Simulation summary

crystal  space group  functional  result
KTP-type RbSnO$_5$As  -  DFT-HSE06  calculated least direct gap 4.21 eV; calculated band gap with spin-orbit coupling 4.21 eV; calculated least direct gap with spin-orbit coupling 4.21 eV
NiFe$_2$P$_2$O$_8$  P2$_1$/c  r2SCAN+U shifted to the HSE06 gap  refractive index at long wavelengths 1.75; electronic permittivity 3.05; refractive index at 589 nm 1.77; birefringence at long wavelengths 0.056; birefringence at 589 nm 0.060; Abbe number 45